Simulation summary

At the detailed balance with unit sticking on optB88-vdW//rev-vdW-DF2 level, C6H6 on Ni(111) (remark: the same calculation in rev-vdW-DF2 missed its lab check on binding energies) shows a log10 of the thermal desorption rate constant k_des in s⁻¹ at 200 °C of -0.4, a log10 of the thermal desorption rate constant k_des in s⁻¹ at 300 °C of 2.6 and a log10 of the thermal desorption rate constant k_des in s⁻¹ at 400 °C of 4.7.
According to DFT-r2SCAN, a Zn atom (bonded to 4 O; 3.33 Å from the defect) at an O vacancy (charge 0; the missing O was bonded to 3 Ga; nearest metals Ga at 1.7 Å, Ga at 1.9 Å, Ga at 2.4 Å, Ga at 2.8 Å and Zn at 3.3 Å) in amorphous InGaZnO4 (cooled at 3 K/ps) (remark: such values missed their lab check; a learned potential made the glass) has a zinc-67 quadrupolar coupling C_Q of 17.0 MHz and an EFG tensor asymmetry of 0.59.